Calculated properties

BaSrZr$_2$O$_6$ [Amm2, #38] | HSE06@PBE | theoretical energy band gap 5.16 eV
PbCdSSe [P63mc], -0.75% uniaxial strain along [0001] | HSE | theoretical energy band gap 1.85 eV
MnP-type PdGe, under biaxial strain of +2% in the (010) plane, other dimensions fixed | GGA-PBEsol | theoretical energy band gap 0.00 eV
MnCoPd$_3$Ni$_3$ [P$\bar{4}$m2, #115], under biaxial strain of -3% in the (001) plane | GGA-PBE | theoretical energy band gap 0.00 eV
ordered MoSe$_{0.25}$Te$_{1.75}$ [P3m1, #156] | GGA-PBEsol | theoretical energy band gap 0.42 eV
ferroelectric LiNbO3 [R3c] | DFT-LDA | theoretical energy band gap 3.41 eV [measured: optical gap 3.7 eV (298 K)]
CoCrO4 [Cmcm], +2.4% biaxial strain in the (010) plane | GGA-PBE (remark: doubtful) | theoretical energy band gap 0.00 eV
HfMoPt8 [P-1], +2.4% uniaxial strain along [001] | GGA-PBEsol | theoretical energy band gap 0.00 eV
Mo$_6$TiPt [Pm$\bar{3}$, #200] | GGA-PBEsol | theoretical energy band gap 0.00 eV
ilmenite-type ZnSiO$_3$ [R$\bar{3}$, #148], ε_[1$\bar{1}$00] = +0.75%, uniaxial | GGA-PBE | theoretical energy band gap 3.56 eV
CuAl$_2$O$_2$S$_2$ [Imma, #74] | GGA-PBEsol | theoretical energy band gap 0.00 eV
ordered CdSe$_{0.25}$Te$_{0.75}$ [Cm, #8], under biaxial strain of +2.4% in the (100) plane, other dimensions fixed | HSE06@PBE | theoretical energy band gap 1.05 eV
Cs$_2$SiCl$_2$F$_4$ [I4/mmm, #139], under biaxial strain of -0.5% in the (110) plane | vdW-DF-C09 | theoretical energy band gap 5.44 eV
LaLuAl2O6 [I-42m], +2% biaxial strain in the (001) plane | PBEsol0 | theoretical energy band gap 6.21 eV
Na$_2$TaSbO$_6$ [Fm$\bar{3}$m, #225], pressure: 12 GPa | DFT-LDA | theoretical energy band gap 3.72 eV
SrHfN$_2$ [P4/nmm, #129], pressure: 20 GPa | DFT-LDA | theoretical energy band gap 1.11 eV